Within r²SCAN, MgLa2TiO6 in P2_1/c, #14 is found to have a theoretical smallest direct gap of 3.684 eV.

Within optB86b-vdW, Sr2CaFe3Si6 in C2/m, #12 (remark: doubtful: it includes the strain energy of another functional's geometry) is found to have an E_form of -0.41 eV/atom.

Within HSE, B4N3P in P3m1, #156 is found to have a mean density of states in a window of roughly ±0.2 eV centred on EF of 0.044 states/eV per atom.

Within GGA-PBEsol, Zr4Ti4Si3Ge in I4mm is found to have a B0 of 140 GPa.

Within r²SCAN, TaW5 in Cmmm, #65 is found to have a mean atomic volume of 16.2 Å3/atom.

Within r2SCAN+D4, CdGa2O4 in P-42m is found to have a wavenumber of the lowest-lying optical phonon at the Brillouin zone centre (negative if imaginary) of 85.97 cm⁻¹, a mean clamped-ion dielectric constant of 3.567, an isotropically averaged refractive index n(λ → ∞) of 1.889 and a birefringence Δn (ne − no) of -0.006.

Within GGA-PBEsol, SrPtAl in P-62m, #189 (cell parameters taken from CaPtAl) is found to have a mean distance to the closest neighbouring atom of 2.755 angstrom and an average distance from the Sr site to its 15 nearest neighbors of 3.231 angstrom.

Within SevenNet-l3i5 (machine-learned potential), LiHgBiF6 in P3, #143 is found to have a wavenumber of the lowest-lying optical phonon at the Brillouin zone centre (negative if imaginary) of 44.08 cm⁻¹.

Within PET-OMAD-S (machine-learned potential), SnGe2C in R3m, #160 ((0001) biaxial strain, ε = -2%) is found to have an energy relative to the unstrained structure of 9.720 meV atom⁻¹ and a mean in-plane stress σ∥ (positive = tensile) of -4.271 GPa.

kyawthuite (SbBiO4) in C2/c, #15 was studied in M06-SX, where its theoretical smallest direct gap equals 4.269 eV.

Within r2SCAN+D3(BJ), Cs3RbCu2As2 in Pm (remark: doubtful) is found to have a mean clamped-ion dielectric constant of 6.116 and an isotropically averaged refractive index n(λ → ∞) of 2.473.

Within r²SCAN, Pb3Sn2S3Se2 in R3m, #160 (remark: without LO-TO splitting) is found to have a highest optical phonon frequency at Γ of 229 cm⁻¹.

Zr3ON in R-3, #148 was studied in SOGGA, where its E_form equals -1.95 eV/atom.

NiRhF6 in R-3, #148 was studied in sX-LDA, where its theoretical bandgap equals 2.75 eV.

Within PET-OMat-S (machine-learned potential), MgPd2Ag3 in P6/mmm is found to have an elastic constant C44 of 33.73 GPa, a Poisson's ratio (Hill) of 0.320, an isotropic aggregate VP of 4.132 km s⁻¹, a polycrystalline shear wave velocity of 2.128 km s⁻¹ and a θD from the mean sound velocity of 265.3 K.

Mo5Al in Cmmm, #65 was studied in HISS, where its theoretical bandgap equals 0.00 eV.

ordered Sn0.2Ge0.8S0.2Se0.8 in R3m, #160 (uniaxial strain ε = -2% along [0001]) was studied in GGA-PBEsol (remark: doubtful: it relaxed to a cell whose proportions differ from the given one's by over 8%), where its mean atomic volume equals 22.0 Å3/atom.

ordered ScTe0.5Se0.5 in P6_3/mmc, #194 was studied in r²SCAN, where its E_form equals -1.63 eV/atom.

ordered InP0.2As0.8 in I-4, #82 was studied in GGA-PBEsol, where its elastic constant C44 equals 36.37 GPa, its Poisson's ratio (Hill) equals 0.296, its empirically estimated Vickers hardness equals 4.118 GPa, its isotropic aggregate VP equals 4.157 km s⁻¹, its polycrystalline shear wave velocity equals 2.239 km s⁻¹ and its θD from the mean sound velocity equals 246.2 K.

Pd3Mg in I4/mmm, #139 was studied in r²SCAN (remark: without LO-TO splitting), where its highest optical phonon frequency at Γ equals 254 cm⁻¹.

Cu3ScAl2O6 in C2/m, #12 was studied in r2SCAN-L (remark: doubtful: it includes the strain energy of another functional's geometry), where its energy of mixing ΔE_mix (reference states: CuAlO2 and CuScO2, both in space group R-3m) equals 34.74 meV atom⁻¹.

Within GGA-PBEsol, ZrGaZn2 in I4/mmm, #139 (remark: without LO-TO splitting) is found to have a highest optical phonon frequency at Γ of 227 cm⁻¹.

RhAsTe in Pmn2_1, #31 was studied in LAK (remark: doubtful: it includes the strain energy of another functional's geometry), where its E_form equals -0.46 eV/atom.

Within r2SCAN+D3(BJ)-ATM, BaSrSeSO8 in P3m1, #156 (remark: doubtful: the cell and its end members may not have kept one structure) is found to have an energy of mixing ΔE_mix (reference states: BaSrS2O8 and BaSrSe2O8, both in space group P-3m1) of 5.168 meV atom⁻¹.

ordered Cs0.5K0.5HI2 in I422, #97 was studied in HSE, where its theoretical bandgap equals 4.65 eV.

Within MACE-MPA-0 (machine-learned potential), BaSrPtO3 in C2/m is found to have an E_form of -2.11 eV/atom.

Within GGA-PBEsol, LaYInAl in F-43m, #216 (cell parameters taken from LaYInZn) (remark: without LO-TO splitting) is found to have a highest optical phonon frequency at Γ of 212 cm⁻¹.

TaTiSi4 in C2/m, #12 (cell parameters taken from ZrTiSi4) was studied in GGA-PBEsol, where its mean density of states in a window of roughly ±0.2 eV centred on EF equals 0.401 states/eV per atom, its direction-averaged Drude plasma frequency equals 5.690 eV and its (ρλ)_avg over directions equals 11.06 10⁻¹⁶ Ω m².

Within DD-PBE0, Ca2ZnF6 in P-3m1, #164 is found to have a theoretical smallest direct gap of 10.74 eV.

Within PET-MAD-S 1.6 (machine-learned potential), WAl5 in R32 (+2.4% uniaxial strain along [1-100]) is found to have a mean atomic volume of 15.3 Å3/atom.

Cd5SSeTe3 in R3m was studied in Stillinger-Weber (force field) (remark: without LO-TO splitting), where its highest optical phonon frequency at Γ equals 338 cm⁻¹.

Within r2SCAN-L, ScAgIn2 in Fm-3m is found to have a mean atomic volume of 21.5 Å3/atom.